## ScInN2 (#156)
MACE-MPA-0 (machine-learned potential) results
frequency of the lowest Γ-point optical mode (negative values denote imaginary frequencies): 79.18 cm-1